First-principles data

compound; case; theory; result
tungsten(IV) sulfide; knocked-on sulfur atom, 2H polytype, 3 W bonds, 150-atom cell, 0 K, lattice relaxed with r2SCAN+rVV10, recoil direction [-0.11 -0.89 1 -0.55], 104° from a bond, straight path passing 1.1 Å from the S atom 4.7 Å ahead, single trajectory, initial kinetic energy 15.7 eV; r2SCAN molecular dynamics; "time of the highest potential energy 108.1 fs; distance of the struck atom from its site (at the highest potential energy) 4.23 Å; closest S-S approach in the cell 1.74 Å; closest S-W approach in the cell 1.98 Å; closest W-W approach in the cell 2.93 Å"
ordered In0.5Ga0.5As; knocked-on arsenic atom, zinc blende with CuAu ordering, recoil atom bonded to 2 Ga and 2 In, 144-atom cell, T = 0 K, recoil about 3° off [-1-1-1], 2° away from the closest nearest-neighbour bond direction, passing 0.1 Å from the In atom 2.6 Å ahead, one MD trajectory, recoil energy 11.9 eV; r2SCAN molecular dynamics; "time of the highest potential energy 239.4 fs; distance of the struck atom from its site (at the highest potential energy) 1.09 Å; closest As-As approach in the cell 2.82 Å; closest As-Ga approach in the cell 2.17 Å; closest As-In approach in the cell 1.82 Å; closest Ga-Ga approach in the cell 3.35 Å"
AlF3; recoiling F atom, α-AlF3 structure, bonded to 2 Al, 176-atom cell at 0 K, kicked along [-0.58 -0.37 0.94 1], 82° from pointing at a bonded neighbour, on a line that passes 0.9 Å from the F atom 2.8 Å ahead, one trajectory after a recoil of 18.8 eV; r2SCAN molecular dynamics; "time of the highest potential energy 59.3 fs; distance of the struck atom from its site (at the highest potential energy) 2.90 Å; closest Al-Al approach in the cell 3.05 Å; closest Al-F approach in the cell 1.53 Å; closest F-F approach in the cell 1.50 Å"
MoS2; recoiling S atom, 2H polytype, bonded to 3 Mo, 150-atom cell at 0 K, at r2SCAN+rVV10's lattice, kicked about 3° off [0001], 47° from pointing at a bonded neighbour, on a line that passes 0.2 Å from the S atom 3.1 Å ahead, one trajectory after a recoil of 32.6 eV; r2SCAN molecular dynamics; "time of the highest potential energy 52.3 fs; distance of the struck atom from its site (at the highest potential energy) 2.80 Å; closest Mo-Mo approach in the cell 2.53 Å; closest Mo-S approach in the cell 1.72 Å; closest S-S approach in the cell 1.48 Å"